crystal, symmetry, case, theory, remark, result
hexagonal La2O3, -, "yttrium-yttrium pair (Y_La–Y_La), charge +1, spin 1/2, about Cs symmetry, nucleus: La with 7 O at 2.35 to 2.74 Å, 4.76 Å from the atom with the most spin", HSE06, the isotropic part lacks core polarization, isotropic part of the ¹³⁹La hyperfine tensor 8.80 MHz; ¹³⁹La dipolar hyperfine term A_dip (A∥ = A_iso + 2A_dip) 4.61 MHz
NbSi2, "P6_222, hexagonal", "C40-type, sheared along [0001] on the (11-20) plane, remaining stresses relaxed to zero", r²SCAN, past the first instability in r2SCAN, lowest zone-center optical phonon frequency at 21% shear strain (negative if imaginary) 2.46 THz
amorphous gallium-zinc oxide (1:1 Ga:Zn), -, "Ga atom (bonded to 4 O; 3.22 Å from the defect) at an O vacancy holding one H (charge +1; as H on metal; the missing O was bonded to 1 Ga and 2 Zn; nearest metals Zn at 1.6 Å, Zn at 1.9 Å, Ga at 2.8 Å, Ga at 3.2 Å and Ga at 3.4 Å)", r²SCAN, such values missed their lab check; a learned potential made the glass; includes a lasting rearrangement of the glass, C_Q (e²qQ/h) of ⁷¹Ga 15.6 MHz; quadrupole asymmetry parameter η 0.72
Ta2AlC, "P6_3/mmc, hexagonal", migration of the beryllium interstitial, RPBE on r2SCAN geometries, not checked against measurements, "activation energy for migration within the (001) plane 1.06 eV; Em (3D), upper bound 4.76 eV; solution energy at the highest saddle point, relative to bulk Be 1.95 eV"